CsRbAg2HfSe4 [#3], Ta on the Hf site (Ta(Hf)), substituted fraction x = 1/4 by DFT-PBEsol -> substitution energy 2.5 eV
TiNbMo2 [#123], Fe on the Mo site (Fe(Mo)), substituted fraction x = 1/16 by r²SCAN+rVV10 -> substitution energy 0.2 eV
FeAl3Si2 [Pbcn], Co substituting for Fe, 1 in 4 by MS-B86bl -> substitution energy -0.2 eV
TiSi2C3 [#8], Al on the Si site (Al(Si)) (site 1 of 4), substituted fraction x = 1/16 by DFT-HSE06 (remark: doubtful: it includes the strain energy of another functional's geometry) -> substitution energy 1.7 eV
monoclinic Y2O3, Ba on the Y site (Ba(Y)) (site 2 of 3), substituted fraction x = 1/12 by DFT-PBEsol -> substitution energy 5.1 eV
Ti3Cu2Al [#123], Co on the Cu site (Co(Cu)), substituted fraction x = 1/8 by DFT-r2SCAN -> substitution energy -0.7 eV
stannite-type Cu2ZnSiTe4, In on the Si site (In(Si)), substituted fraction x = 1/4 by BEEF-vdW (remark: doubtful: it includes the strain energy of another functional's geometry) -> substitution energy -0.6 eV
PbFCl-type EuOCl, N on the O site (N(O)), substituted fraction x = 1/8 by SevenNet-0 (machine-learned potential) -> substitution energy 4.6 eV
MnBiNbO5 [#1], Cd on the Bi site (Cd(Bi)), substituted fraction x = 1/4 by DFT-HSE06 (remark: doubtful: two programs disagree under PBEsol) -> substitution energy 0.7 eV
Mg5Sc3 [#65], Mn on the Sc site (Mn(Sc)) (14-fold site), substituted fraction x = 1/12 by DFT-r2SCAN -> substitution energy 0.6 eV
half-Heusler HfIrSb, Y on the Hf site (Y(Hf)), substituted fraction x = 1/16 by BEEF-vdW (remark: doubtful: it includes the strain energy of another functional's geometry) -> substitution energy 0.1 eV
Bi2Sn3As6 [#8], vanadium on the Sn site (site 3 of 3), substituted fraction x = 1/9 by DFT-PBEsol -> substitution energy 1.0 eV
In2SbBi [P-4m2], Al substituting for In, 1 in 16 by DFT (LDA) (remark: doubtful: it includes the strain energy of another functional's geometry) -> substitution energy 0.0 eV
Ca2NI [P63/mmc], Sr substituting for Ca, 1 in 16 by r²SCAN+D3(BJ)-ATM -> substitution energy 0.3 eV
TlAu3O6 [#12], Pb on the Au site (Pb(Au)) (site 2 of 2), substituted fraction x = 1/9 by DFT-HSE06 (remark: doubtful: it includes the strain energy of another functional's geometry) -> substitution energy -0.6 eV
InGa3 [P4mm], Mg substituting for In, 1 in 8 by DFT-HSE06 -> substitution energy -0.4 eV